Task: estimate the ωB97M-V//ωB97X-D3(BJ) result for the gas-phase dissociative electron attachment e⁻ + Ge(OEt)2 → Ge(OEt) + OEt⁻ (remark: not checked against measurements).
Answer: thermochemical threshold at 0 K 2.34 eV

Q: What does PBE0-D3(BJ)//ωB97X-D3(BJ) give for the SiBrI⁺ + F + 2e⁻ channel in electron ionization of gaseous SiFBrI (remark: not checked against measurements)?
A: The thermochemical threshold at 0 K is 13.48 eV.

Task: estimate the ωB97M-V//ωB97X-D3(BJ) result for the gas-phase dissociative electron attachment e⁻ + Mo(acac) → Mo⁻ + acac (acac: acetylacetonato) (remark: not checked against measurements; a ground state's spin is unsure).
Answer: thermochemical threshold at 0 K 2.52 eV

Task: estimate the B2GP-PLYP-D3(BJ)//ωB97X-D3(BJ) result for the gas-phase dissociative electron attachment e⁻ + InH(NMe3) → In(NMe3) + H⁻ (remark: not checked against measurements).
Answer: thermochemical threshold at 0 K 2.00 eV